DFT results

HSE06 run on Al3Nb3Si2C4 (P-3m1, no. 164) finished: C33 = 334.6 GPa, C44 = 48.07 GPa, VRH Poisson's ratio = 0.310, longitudinal sound velocity vl (polycrystalline) = 7.516 km/s, polycrystalline transverse sound velocity = 3.944 km/s, Debye temperature from elastic wave velocities = 569.3 K
r2SCAN+D3(BJ) run on Mg2SCl2 (P-3m1, no. 164) finished: formation enthalpy = -2.03 eV atom⁻¹
PET-MAD-S 1.6 (machine-learned potential) run on Zn4SSe2Te (P-4m2, no. 115) finished: volume per atom = 23.3 A^3/atom
r2SCAN run on AuRb4Br3 (Cmmm, no. 65) finished: Γ-point frequency of the computational cell's topmost phonon branch = 92.03 cm-1